* C5H8Cl8N6O4P6 [P-1]: r2SCAN+rVV10 average Bader volume per C atom 7.1 Å^3, average Bader volume per H atom 5.8 Å^3, average Bader volume per P atom 4.1 Å^3, average Bader volume per O atom 14.9 Å^3, average Bader volume per N atom 18.8 Å^3, average Bader volume per Cl atom 32.0 Å^3
* Cr1 Ir2 Ru6 [C2/m]: r²SCAN average Bader volume per Cr atom 9.8 Å^3, average Bader volume per Ru atom 13.5 Å^3, average Bader volume per Ir atom 15.8 Å^3
* SrCaPtZn [Amm2]: r²SCAN average Bader volume per Sr atom 21.5 Å^3, average Bader volume per Ca atom 16.3 Å^3, average Bader volume per Pt atom 39.0 Å^3, average Bader volume per Zn atom 29.1 Å^3
* Fe6 Ni5 Rh1 [Cmmm]: r²SCAN average Bader volume per Fe atom 10.7 Å^3, average Bader volume per Ni atom 11.7 Å^3, average Bader volume per Rh atom 15.7 Å^3
* Hf1 Nb1 Ru2 [P4/mmm]: r²SCAN average Bader volume per Hf atom 12.5 Å^3, average Bader volume per Nb atom 13.8 Å^3, average Bader volume per Ru atom 19.4 Å^3
* C6H8N12Zn [P-1]: r2SCAN+rVV10 average Bader volume per Zn atom 10.6 Å^3, average Bader volume per C atom 8.4 Å^3, average Bader volume per N atom 13.8 Å^3, average Bader volume per H atom 5.4 Å^3
* Ge1 Mn3 Rh4 [I4/mmm]: r²SCAN average Bader volume per Mn atom 10.2 Å^3, average Bader volume per Rh atom 16.8 Å^3, average Bader volume per Ge atom 12.7 Å^3
* Na4 Np3 Se8 Y1 [R-3m]: r2SCAN+rVV10 average Bader volume per Na atom 9.6 Å^3, average Bader volume per Y atom 15.4 Å^3, average Bader volume per Np atom 21.9 Å^3, average Bader volume per Se atom 37.6 Å^3
* C12H12CoN10O10S2 [P-1]: r2SCAN+rVV10 average Bader volume per Co atom 9.3 Å^3, average Bader volume per C atom 10.1 Å^3, average Bader volume per O atom 16.3 Å^3, average Bader volume per N atom 10.9 Å^3, average Bader volume per H atom 5.2 Å^3, average Bader volume per S atom 4.5 Å^3
* Ge3 Hf3 Nb2 [P6_3/mcm]: r²SCAN average Bader volume per Hf atom 16.6 Å^3, average Bader volume per Nb atom 15.5 Å^3, average Bader volume per Ge atom 21.4 Å^3
* Bi2 Sn2 Sr1 [P2_1/m]: r2SCAN+rVV10 average Bader volume per Sr atom 20.9 Å^3, average Bader volume per Sn atom 29.8 Å^3, average Bader volume per Bi atom 38.5 Å^3
* AgRuSbO6 [C2/c]: r²SCAN average Bader volume per Ag atom 15.8 Å^3, average Bader volume per Ru atom 9.9 Å^3, average Bader volume per Sb atom 9.2 Å^3, average Bader volume per O atom 12.9 Å^3
* Cu1 Fr1 Pu1 S3 [Cmcm]: r2SCAN+rVV10 average Bader volume per Fr atom 40.1 Å^3, average Bader volume per Cu atom 13.4 Å^3, average Bader volume per Pu atom 18.5 Å^3, average Bader volume per S atom 29.0 Å^3
* Fe3 Hf1 Ta2 [P4/mmm]: r²SCAN average Bader volume per Hf atom 14.4 Å^3, average Bader volume per Ta atom 14.7 Å^3, average Bader volume per Fe atom 15.0 Å^3
* Co2 Pt2 Rh5 [C2/m]: r²SCAN average Bader volume per Co atom 10.1 Å^3, average Bader volume per Rh atom 14.0 Å^3, average Bader volume per Pt atom 16.4 Å^3
* Au2 Ba4 Sr5 [P2/m]: r2SCAN+rVV10 average Bader volume per Ba atom 44.0 Å^3, average Bader volume per Sr atom 60.6 Å^3, average Bader volume per Au atom 52.5 Å^3
* Tl3LaY2Te6 [C2/m]: r2SCAN+rVV10 average Bader volume per Tl atom 32.3 Å^3, average Bader volume per La atom 23.5 Å^3, average Bader volume per Y atom 16.8 Å^3, average Bader volume per Te atom 44.7 Å^3
* B4 Mn1 Ta1 W2 [Pmm2]: r²SCAN average Bader volume per Ta atom 11.7 Å^3, average Bader volume per W atom 13.4 Å^3, average Bader volume per Mn atom 9.3 Å^3, average Bader volume per B atom 8.4 Å^3
* In2 Te6 Y3 [C2/m]: r2SCAN+rVV10 average Bader volume per Y atom 16.5 Å^3, average Bader volume per In atom 25.7 Å^3, average Bader volume per Te atom 44.9 Å^3
* Hg1 O7 P2 Pd1 [C2/c]: r²SCAN average Bader volume per Hg atom 21.1 Å^3, average Bader volume per Pd atom 18.3 Å^3, average Bader volume per P atom 2.9 Å^3, average Bader volume per O atom 15.4 Å^3
* F5 Pu1 [I4/m]: r2SCAN+rVV10 average Bader volume per Pu atom 14.6 Å^3, average Bader volume per F atom 14.7 Å^3
* double perovskite Ca2AlNbO6: r²SCAN average Bader volume per Ca atom 11.2 Å^3, average Bader volume per Al atom 3.2 Å^3, average Bader volume per Nb atom 8.6 Å^3, average Bader volume per O atom 12.7 Å^3
* Hg1 I6 In2 Na2 [P-1]: r2SCAN+rVV10 average Bader volume per Na atom 11.2 Å^3, average Bader volume per Hg atom 37.2 Å^3, average Bader volume per In atom 25.0 Å^3, average Bader volume per I atom 54.8 Å^3
* F6 In1 K1 Tl2 [I4/m]: r²SCAN average Bader volume per K atom 18.0 Å^3, average Bader volume per Tl atom 30.3 Å^3, average Bader volume per In atom 11.0 Å^3, average Bader volume per F atom 15.8 Å^3